{"formula": "SnMoS4", "sg": "Cm", "xc": "PBE+D3(BJ)", "mean layer spacing [Å]": 5.625}
{"formula": "BiSbSeTe2", "sg": "P21/m", "xc": "PBE+D3(BJ)", "mean layer spacing [Å]": 9.845}
{"formula": "SnGe3Se4", "sg": "P21/m", "xc": "rev-vdW-DF2", "mean layer spacing [Å]": 5.827}
{"formula": "HfPtS4", "sg": "P2/m", "xc": "PBE+D3(BJ)", "mean layer spacing [Å]": 5.618}
{"formula": "MnFeCl4", "sg": "C2/m", "xc": "rVV10", "mean layer spacing [Å]": 5.779}
{"formula": "BiSb3Se3Te3", "sg": "Cm", "xc": "PBE+D3(BJ)", "mean layer spacing [Å]": 9.709}
{"formula": "Bi2Br3I3", "sg": "Cm", "xc": "PBE+D3(BJ)", "mean layer spacing [Å]": 6.768}
{"formula": "InSb3Te6", "sg": "Cm", "xc": "PBE+D3(BJ)", "mean layer spacing [Å]": 9.889}
{"formula": "WMo3SeTe7", "sg": "Pm", "xc": "PBE+D3(BJ)", "mean layer spacing [Å]": 13.25}
{"formula": "VSnSe4", "sg": "P2/m", "xc": "PBE+D3(BJ)", "mean layer spacing [Å]": 5.672}
{"formula": "Ge2SeTe", "sg": "Pmc21", "case": "freestanding sheet, 3 layers", "xc": "r²SCAN+rVV10", "remark": "doubtful: the cells may differ in a second way, such as a distortion that only some of them made, so their differences needn't come from the stated change", "mean layer spacing [Å]": 6.020}
{"formula": "BiSbSe2Te", "sg": "C2/m", "xc": "PBE+D3(BJ)", "mean layer spacing [Å]": 9.605}
{"formula": "WReS3Te", "sg": "P21/m", "xc": "r²SCAN+rVV10", "mean layer spacing [Å]": 6.593}
{"formula": "Bi2Sb2S3Te3", "sg": "Cm", "xc": "PBE+D3(BJ)", "mean layer spacing [Å]": 9.647}
{"formula": "Hf2SSe2Te", "sg": "Pm", "xc": "PBE+D3(BJ)", "mean layer spacing [Å]": 6.295}
{"formula": "SnGeBi4Te8", "sg": "C2/m", "xc": "rev-vdW-DF2", "mean layer spacing [Å]": 13.86}
{"formula": "WMoS4", "sg": "Cm", "xc": "PBE+D3(BJ)", "mean layer spacing [Å]": 6.007}
{"formula": "ZrTiSe3Te", "sg": "Pm", "xc": "PBE+D3(BJ)", "mean layer spacing [Å]": 6.148}
{"formula": "Sn2S3Se", "sg": "C2/m", "xc": "r²SCAN+D3(BJ)", "mean layer spacing [Å]": 6.058}
{"formula": "ReMoS2Se2", "sg": "C2/m", "xc": "PBE+D3(BJ)", "mean layer spacing [Å]": 6.203}
{"formula": "BiSbTe3", "sg": "P2/m", "xc": "PBE+D3(BJ)", "mean layer spacing [Å]": 9.990}
{"formula": "InS", "sg": "C2/m", "xc": "PBE+D3(BJ)", "mean layer spacing [Å]": 3.964}
{"formula": "PbSnO2Cl2", "sg": "Pc", "xc": "rev-vdW-DF2", "mean layer spacing [Å]": 6.365}
{"formula": "HfZrS3Se", "sg": "Pm", "xc": "PBE+D3(BJ)", "mean layer spacing [Å]": 5.844}